DFT results

formula  space group  system  expt.  method  result
corundum-type In2O3  -  (0001) surface, 9.7 Å thin film  In2O3 (Ia-3): electron affinity = 4.45 eV  DFT-PBEsol  electron affinity 5.11 eV
Cd3SSeTe  #156  (11-20) surface, 8.8 Å thin film  -  DFT-PBE  electron affinity 4.25 eV
Ba3Hf2O9Sn  #123  -  -  PW91  computed widest gap near the Fermi level 2.580 eV; computed gap between filled and empty levels 2.580 eV
InLa2O6Sc  #14  -  -  DFT-PBEsol  mean distance from In to its 6 nearest neighbours 2.172 Å; mean distance from Sc to its 6 nearest neighbours 2.098 Å